ScZrCu2 (110) in P4/mmm, slab thickness = 6.8 Å by PBE → electron work function 3.59 eV
TiAl3-type VPt3 (100), slab thickness = 7.7 Å by MEAM (force field) → specific surface energy 2.59 J/m²
Ba4H3FCl4 in I-42m by PBE+D3(BJ) (remark: doubtful: it includes the strain energy of another functional's geometry) → energy relative to the composition-weighted average of BaFCl and BaHCl in their P4/nmm forms 0.111 meV per atom
antifluorite Li2Se (111), slab thickness = 10.3 Å by PBEsol → specific surface energy 0.33 J/m²
In2GaP3 (100) in Imm2, slab thickness = 8.0 Å by LDA → IP 5.41 eV
CsCl-type SrCd by PBE → mean density of states in a window of roughly ±0.4 eV centred on EF 0.752 states/eV per atom
In2AlSb2As in Imm2, (100) surface, 6.6 Å film by PBE → electron affinity 4.52 eV
MnSn2 in I4/mcm, (101) surface, 4.1 Å film by LDA → electron work function 4.51 eV